First-principles data

| Formula | Space group | Method | Mean Bader charge (La) [e] | Mean Bader charge (Y) [e] | Mean Bader charge (Ag) [e] | Mean Bader charge (Ga) [e] |
|---|---|---|---|---|---|---|
| GaAgYLa | F-43m, no. 216 | r2SCAN | 1.30 | 1.56 | -1.24 | -1.61 |